Simulation summary

1. trigonal MgZnS2(11-20) (P3m1, No. 156), 7.8 Å thick film: PBEsol+D3 ionization energy 6.30 eV
2. triclinic Gd2CuS2Te2O14 (P-1, No. 2), neutral vacancy on the O sublattice (site 3 of 7), 42-atom supercell, referenced to the pure elements: MACE-MPA-0+D3(BJ) (machine-learned potential) formation enthalpy 3.22 eV
3. monoclinic MgAl4O7 (C2/c, No. 15), neutral Mg self-interstitial, 48-atom supercell, referenced to the pure elements: DFT-HSE06 formation enthalpy 3.54 eV
4. tetragonal Mn3Ni(100) (I4/mmm, No. 139), 3.5 Å thick film: DFT-HSE06 calculated band gap Eg 0.00 eV
5. Au7Cd2Ag (Cm): vdW-DF (remark: doubtful: it includes the strain energy of another functional's geometry) mixing enthalpy with respect to C2/m Au7Ag3 and C2/m Au7Cd3 -7.453 meV/atom
6. tetragonal Sc9HfAl2 (P4/mmm, No. 123), neutral vacancy on the Sc sublattice (site 1 of 4), 24-atom host supercell: vdW-DF-C09 electronic DOS in a window of about ±0.4 eV centered on the Fermi energy 1.375 states/eV per atom
7. EuI2 (Pnma), (001) surface, 8.2 Å film: DFT-r2SCAN CBM depth below vacuum 3.11 eV
8. InMn2GaO6 (R3), Cl substituting for O (3-fold site), 1 in 24: N12 total magnetic moment per cell 33 μ_B, largest atomic spin magnetic moment 4.278 μ_B
9. tetragonal HfTiCo2Cu2Al2 (P-4m2, No. 115), neutral Al-on-Cu antisite defect, 32-atom host supercell: r²SCAN+SOC electronic DOS in a window of about ±0.4 eV centered on the Fermi energy 0.633 states/eV per atom
10. Sc2HfCu, (110)-oriented film, thickness ≈ 9 Å, indices referred to the ordered cell, Au substituted for the outermost Cu: DFT-PBEsol electronic DOS in a window of about ±0.2 eV centered on the Fermi energy 1.126 states/eV per atom
11. monoclinic Cd4SeS2Te (Cm, No. 8): DFT-r2SCAN hole effective mass (harmonic mean over directions) 0.322 m_0, mixing enthalpy with respect to Cm Cd4Se3Te and Cm Cd4S3Te 1.317 meV/atom
12. tetragonal CrCo5Al4(110) (P4/mmm, No. 123), 4.0 Å thick film: DFT-PBEsol electronic DOS in a window of about ±0.2 eV centered on the Fermi energy 1.109 states/eV per atom, spin polarization around the Fermi energy -14.18 %, largest atomic spin magnetic moment 0.806 μ_B
13. monoclinic Ca2Mg10Al3Ga (C2, No. 5): DFT-r2SCAN (remark: doubtful: it relaxed to a cell whose proportions differ from the given one's by over 8%) V/N 23.9 Å³ per atom
14. CaI2, Se substituting for I in a sheet, 1/24 substitution: DFT-PBEsol CBM depth below vacuum 5.99 eV
15. stishovite (SiO2), Na substituting for Si, 1/16 substitution: DFT-PBEsol substitution energy E_sub 10.93 eV
16. trigonal RbNaTeBr6 (P312, No. 149): DFT-PBEsol length of lattice vector a 7.356 Å, unit-cell parameter c 7.341 Å, ρ 3.453 g/cm^3, mean nearest-neighbour distance 2.814 Å, smallest interatomic separation 2.710 Å
17. tetragonal Zn3Se2S (I-4m2, No. 119): DFT-r2SCAN V/N 21.5 Å³ per atom
18. monoclinic TaMo2Se6 (Cm, No. 8), free-standing 2D crystal, 2-layer slab: r²SCAN+D3(BJ) electronic DOS in a window of about ±0.2 eV centered on the Fermi energy 0.404 states/eV per atom
19. tetragonal InAl4N5 (I-4, No. 82): DFT (LDA) (remark: doubtful: it includes the strain energy of another functional's geometry) ΔEf -1.36 eV per atom
20. trigonal NiAuIn2(10-10) (P-3m1, No. 164), 3.6 Å thick film: BEEF-vdW (remark: doubtful: it includes the strain energy of another functional's geometry) surface energy 0.75 J m-2
21. tetragonal Sr4CaZn (P4/mmm, No. 123): DFT-HSE06 V/N 45.6 Å³ per atom
22. monoclinic Sn8Ge3Si5 (Pm, No. 6), As substituting for Sn (site 2 of 8), 1/16 substitution: r²SCAN+SOC electronic DOS in a window of about ±0.4 eV centered on the Fermi energy 0.161 states/eV per atom
23. monoclinic Mg2Pd3Sb (C2/m, No. 12): DFT (LDA) electronic DOS in a window of about ±0.4 eV centered on the Fermi energy 0.338 states/eV per atom
24. hexagonal SrRhAs(11-20) (P6_3/mmc, No. 194), 6.2 Å thick film: TM (remark: doubtful: it includes the strain energy of another functional's geometry) surface energy 1.16 J m-2
25. triclinic Sn4RuP4 (P1, No. 1): DFT-r2SCAN ΔEf -0.18 eV per atom
26. orthorhombic Ni2InSn2(100) (Pmmn, No. 59), 8.8 Å thick film: r²SCAN+rVV10 surface energy 0.95 J m-2
27. orthorhombic Ti4C3O (Cmmm, No. 65), Ge substituting for C (site 2 of 2), 1/12 substitution: DFT-PBEsol substitution energy E_sub 3.67 eV
28. orthorhombic Sr4TaNb3O14 (Amm2, No. 38): DFT-HSE06 (remark: doubtful: it includes the strain energy of another functional's geometry) mixing enthalpy with respect to Cmcm Sr2Ta2O7 and Cmcm Sr2Nb2O7 -0.883 meV/atom
29. monoclinic Cs2PaF7 (C2/c, No. 15), neutral H interstitial, 40-atom supercell, referenced to the pure elements: DFT-HSE06 (remark: doubtful: it includes the strain energy of another functional's geometry) formation enthalpy 2.72 eV
30. monoclinic Hf3S2Se3Te (Cm, No. 8), free-standing 2D crystal, 1-layer-thick film: rVV10 ionization energy 5.21 eV
31. Y3Cu2In3 (P-62m): PET-OMat-S (machine-learned potential) bulk modulus B 63 GPa
32. Sr2Ti2AsSbOF2 (I4mm): DFT-r2SCAN electronic DOS in a window of about ±0.4 eV centered on the Fermi energy 0.353 states/eV per atom